Within r2SCAN+rVV10, the (001) surface of AgCd2AlTe4 (I-42m) (ending in half a plane of Cd over 2 Te) is found to have an outer atoms move out from slab middle (Cd) of -1.59 Å.
Within r2SCAN+U, CaFeO₂(110) surface (P-42₁m) (terminated by a half-occupied layer of Fe, with O beneath) is found to have an outer atoms move out from slab middle (Fe) of -0.23 Å.
Within DFT (r2SCAN), Fe₇Co(11-20) surface (R-3m) (Fe₇Co-terminated, with Fe₇Co beneath) is found to have an outer atoms move out from slab middle (Fe) of -0.01 Å and an outer atoms move out from slab middle (Co) of -0.11 Å.
Ba₂ScInS₅(010) surface (Cmc2₁) (S-terminated, with InS beneath) was studied in r2SCAN+rVV10, where its outer atoms move out from slab middle (S) equals -0.03 Å.
Within DFT (r2SCAN), breathing pyrochlore CuInCr₄S₈(110) surface (S-terminated, with CrS and CuInCr₂S₄ beneath) is found to have an outer atoms move out from slab middle (S) of 0.09 Å.
The (101) surface of VTe4 (P4/mcc) (ending in Te over Te and V) was studied in r2SCAN+rVV10, where its outer atoms move out from slab middle (Te) equals 0.70 Å.
The (110) surface of cubic RbCdF3 (Pm-3m) (ending in half a plane of F over RbCdF) was studied in DFT (r2SCAN), where its outer atoms move out from slab middle (F) equals -0.51 Å.
Within DFT (r2SCAN), Cu₇Si(110) surface (Fm-3m) (terminated by a half-occupied layer of Cu, with Cu₃Si beneath) is found to have an outer atoms move out from slab middle (Cu) of -0.20 Å.